compound, space group, method, result
Co6Fe5Ga, Immm, DFT-r2SCAN, "electrons per atom (filled shells, Ga 4p) 2.9; band centre from the Fermi level (filled shells, Ga 4p) -4.20 eV"
BGa2Pt6, Fm-3m, DFT-r2SCAN, "electrons per atom (filled shells, B 2p) 2.5; band centre from the Fermi level (filled shells, B 2p) -6.98 eV"
C24H48N2O2, P-1, r²SCAN+rVV10, "electrons per atom (filled shells, C 2p) 3.0; band centre from the valence band top (filled shells, C 2p) -4.88 eV; electrons per atom (filled shells, H 1s) 0.7; band centre from the valence band top (filled shells, H 1s) -5.21 eV; electrons per atom (filled shells, O 2p) 4.5; band centre from the valence band top (filled shells, O 2p) -3.89 eV"
Ca2PPd3, R-3m, DFT-r2SCAN, "electrons per atom (filled shells, Pd 4d) 9.4; band centre from the Fermi level (filled shells, Pd 4d) -3.52 eV; electrons per atom (filled shells, P 3p) 4.0; band centre from the Fermi level (filled shells, P 3p) -4.33 eV"
C2HCsN8, Pc, r²SCAN+rVV10, "electrons per atom (filled shells, Cs 5p) 6.0; band centre from the valence band top (filled shells, Cs 5p) -5.72 eV; electrons per atom (filled shells, C 2p) 2.5; band centre from the valence band top (filled shells, C 2p) -5.87 eV; electrons per atom (filled shells, N 2p) 3.4; band centre from the valence band top (filled shells, N 2p) -3.80 eV"
GeSb5Y8, I-4, r²SCAN+rVV10, "electrons per atom (filled shells, Y 4d) 2.1; band centre from the Fermi level (filled shells, Y 4d) -2.44 eV; electrons per atom (filled shells, Ge 4s) 1.4; band centre from the Fermi level (filled shells, Ge 4s) -8.49 eV; electrons per atom (filled shells, Ge 4p) 3.2; band centre from the Fermi level (filled shells, Ge 4p) -2.18 eV"
Ni5Ti3, Ibam, DFT-r2SCAN, "electrons per atom (filled shells, Ti 3d) 3.0; band centre from the Fermi level (filled shells, Ti 3d) -2.41 eV; electrons per atom (filled shells, Ni 3d) 8.8; band centre from the Fermi level (filled shells, Ni 3d) -2.31 eV"
Ba4CoI2O12, R-3m, DFT-r2SCAN, "electrons per atom (filled shells, O 2p) 5.1; band centre from the valence band top (filled shells, O 2p) -2.87 eV"
Ba3Ga9Pd2, Immm, DFT-r2SCAN, "electrons per atom (filled shells, Ga 4p) 2.3; band centre from the Fermi level (filled shells, Ga 4p) -3.07 eV"
rhombohedral pyrochlore La3O14Sb3Zn2, -, DFT-r2SCAN, "electrons per atom (filled shells, La 5d) 1.1; band centre from the valence band top (filled shells, La 5d) -2.48 eV; electrons per atom (filled shells, La 4f) 0.2; band centre from the valence band top (filled shells, La 4f) -1.48 eV; electrons per atom (filled shells, Zn 3d) 9.9; band centre from the valence band top (filled shells, Zn 3d) -4.32 eV"
Ir5La7, C2/m, DFT-r2SCAN, "electrons per atom (filled shells, La 5d) 2.1; band centre from the Fermi level (filled shells, La 5d) -2.44 eV; electrons per atom (filled shells, La 4f) 0.2; band centre from the Fermi level (filled shells, La 4f) -2.11 eV; electrons per atom (filled shells, Ir 5d) 8.1; band centre from the Fermi level (filled shells, Ir 5d) -2.39 eV"
Br12CaGe5, C2/m, r²SCAN+rVV10, "electrons per atom (filled shells, Ge 4s) 2.0; band centre from the valence band top (filled shells, Ge 4s) -6.02 eV; electrons per atom (filled shells, Ge 4p) 1.6; electrons per atom (filled shells, Br 4p) 5.3; band centre from the valence band top (filled shells, Br 4p) -2.25 eV"